Calculated properties

Formula  Symmetry  System  Method  Result
ordered MoS<sub>0.25</sub>Se<sub>1.25</sub>Te<sub>0.5</sub>  Pm  -2.25% uniaxial deformation along [010], cell otherwise fixed  PBE+D3(BJ)  mean nearest-neighbour distance 2.518 Å; d<sub>min</sub>(Se–first shell) 2.515 Å; maximum first-shell bond length around selenium 2.538 Å
GeSi<sub>2</sub>N<sub>4</sub>  Pm  (100)-plane biaxial strain: +2.4%, cell clamped out of plane  PBE  mean nearest-neighbour distance 1.786 Å; d<sub>min</sub>(N–first shell) 1.750 Å; maximum first-shell bond length around nitrogen 1.878 Å
HfVSe4  -  sheet, +1% biaxial strain in its plane  PBEsol  mean nearest-neighbour distance 2.542 Å; vertical height h between the lowest and highest atoms 3.187 Å; d<sub>min</sub>(Hf–first shell) 2.628 Å; maximum first-shell bond length around hafnium 2.633 Å
IrAgCu  P3m1  in the unit cell of CoAgCu  PBEsol  mean nearest-neighbour distance 2.557 Å; mean Ir-site bond distance (CN = 12) 2.651 Å
Sc8AlInN10  P4/m  +4.5% shear strain between [110] and [001]  PBEsol  mean nearest-neighbour distance 2.175 Å; d<sub>min</sub>(Sc–first shell) 2.154 Å; maximum first-shell bond length around scandium 2.305 Å
ordered Mg<sub>0.5</sub>Cd<sub>0.5</sub>WO<sub>4</sub>  P2  in the unit cell of MgZnW<sub>2</sub>O<sub>8</sub>  PBE  mean nearest-neighbour distance 1.889 Å; mean Cd-site bond distance (CN = 6) 2.221 Å
Si<sub>6</sub>GeSn<sub>5</sub>  Cm  [010], [001] shear strain component = +2.25%  PBEsol  mean nearest-neighbour distance 2.461 Å; d<sub>min</sub>(Sn–first shell) 2.569 Å; maximum first-shell bond length around tin 2.834 Å
ordered Mg<sub>0.5</sub>Zn<sub>0.5</sub>S<sub>0.625</sub>Se<sub>0.375</sub>  R3m  (0001)-plane biaxial strain: -3%, cell clamped out of plane  PBEsol  mean nearest-neighbour distance 2.350 Å; d<sub>min</sub>(S–first shell) 2.281 Å; maximum first-shell bond length around sulfur 2.409 Å
Li2H6SeSO10  P1  -  PBEsol  mean nearest-neighbour distance 1.326 Å; unit-cell parameter c 7.614 Å; mean Li-site bond distance (CN = 6) 2.177 Å
MgLa2TiO6  P21/c  +1.5% shear strain between [010] and [100]  PBEsol  mean nearest-neighbour distance 2.051 Å; d<sub>min</sub>(Mg–first shell) 2.046 Å; maximum first-shell bond length around magnesium 2.085 Å
CdPbSSe  R3m  (11-20)-plane biaxial strain: +1.5%, cell clamped out of plane  PBEsol  mean nearest-neighbour distance 2.833 Å; d<sub>min</sub>(Pb–first shell) 2.991 Å; maximum first-shell bond length around lead 3.035 Å
Ga2BiSb3Te9  -  sheet, on the lattice of InGa2Sb3Te9  PBEsol  mean nearest-neighbour distance 2.887 Å; vertical height h between the lowest and highest atoms 7.193 Å; mean Bi-site bond distance (CN = 6) 3.080 Å